First-principles data

PBEsol predicts that In$_{3}$GaS$_{6}$ (#146) (-1.5% biaxial strain parallel to (0001)) has a m$_{h}$* (harmonic average over directions) of 0.601 m_0, a total energy per atom referenced to zero strain of 5.302 meV per atom and a mean in-plane stress (negative in compression) of -2.554 GPa.
LDA gives Li2TaNbO6 (R3) a m$_{h}$* (harmonic average over directions) of 2.131 m_0.
r²SCAN gives In$_{2}$VPO$_{8}$ (#38) (+3.6% biaxial strain parallel to (001)) a m$_{h}$* (harmonic average over directions) of 1.647 m_0, a total energy per atom referenced to zero strain of 19.85 meV per atom and a mean in-plane stress (negative in compression) of 6.830 GPa.
rev-vdW-DF2 gives palladium thiophosphate (#164) (-1% biaxial strain parallel to (0001)) a m$_{h}$* (harmonic average over directions) of 1.137 m_0.
LDA gives wurtzite CdSe (P63mc) (at 2 GPa) a m$_{h}$* (harmonic average over directions) of 0.179 m_0. Experimentally, CdSe (P63mc) at ambient pressure has a hole mass of 0.6 m_e (density-of-states).
PW91 predicts that MoSeTe (#160) has a m$_{h}$* (harmonic average over directions) of 1.032 m_0.
PBE+D4 predicts that Cd$_{2}$ZnCl$_{6}$ (#164) (uniaxially strained by +4.5% along [11$\bar{2}$0]) (remark: doubtful) has a m$_{h}$* (harmonic average over directions) of 1.356 m_0.
vdW-DF2 predicts that GaBN$_{2}$ (#25) (remark: doubtful) has a m$_{h}$* (harmonic average over directions) of 0.698 m_0.
PBE+D3(BJ) gives CdCaH$_{2}$F$_{2}$ (#65) (remark: doubtful) a m$_{h}$* (harmonic average over directions) of 2.027 m_0.
PBEsol predicts that scandium orthoaluminate (#15) has a m$_{h}$* (harmonic average over directions) of 0.916 m_0.
PW91 gives cubic calcium difluoride (-0.5% biaxial strain parallel to (001)) (remark: doubtful) a m$_{h}$* (harmonic average over directions) of 2.016 m_0.
PBE gives GaLu$_{3}$O$_{6}$ (#8) (remark: doubtful) a m$_{h}$* (harmonic average over directions) of 1.153 m_0.
r²SCAN gives RbAu$_{3}$S$_{2}$ (#12) (ε = -2.25% along [010], all other strain components zero) a m$_{h}$* (harmonic average over directions) of 0.382 m_0, a total energy per atom referenced to zero strain of 7.559 meV per atom and a σ$_{uniaxial}$ (tensile > 0) of -3.838 GPa.
r²SCAN predicts that HgP$_{2}$ (#14) (remark: doubtful: the gap is so narrow that the bands may be inverted) has a m$_{h}$* (harmonic average over directions) of 0.197 m_0.
PBEsol gives In$_{3}$GaP$_{4}$ (#215) (-3% biaxial strain parallel to (001)) a m$_{h}$* (harmonic average over directions) of 0.162 m_0, a total energy per atom referenced to zero strain of 14.29 meV per atom and a mean in-plane stress (negative in compression) of -3.255 GPa.
PBE predicts that Sc$_{2}$InGaN$_{4}$ (#25) (remark: doubtful) has a m$_{h}$* (harmonic average over directions) of 0.620 m_0.
PBE+D3 gives CdBiO2Cl (P21/m) (+0.5% uniaxial strain along [001]) (remark: doubtful) a m$_{h}$* (harmonic average over directions) of 1.488 m_0.
PBEsol gives lithium orthotitanate (#63) (strained +2.25% in shear between [001] and [010]) (remark: doubtful) a m$_{h}$* (harmonic average over directions) of 2.181 m_0.
LDA gives PbBi$_{2}$ZrO$_{6}$ (#146) a m$_{h}$* (harmonic average over directions) of 0.824 m_0.
r²SCAN gives SrSnO3 (P63mc) a m$_{h}$* (harmonic average over directions) of 2.015 m_0.
LDA gives In$_{3}$GaSe$_{3}$S (#156) a m$_{h}$* (harmonic average over directions) of 0.135 m_0.
WC predicts that Ba3HfTi2O9 (Pmm2) (remark: doubtful) has a m$_{h}$* (harmonic average over directions) of 1.232 m_0.
PBE+D3 gives Ga$_{4}$AlAs$_{5}$ (#82) a m$_{h}$* (harmonic average over directions) of 0.100 m_0.
PBEsol gives MgZn$_{2}$O$_{3}$ (#146) (+2.4% biaxial strain parallel to (0001)) a m$_{h}$* (harmonic average over directions) of 0.660 m_0, a total energy per atom referenced to zero strain of 7.815 meV per atom and a mean in-plane stress (negative in compression) of 4.345 GPa.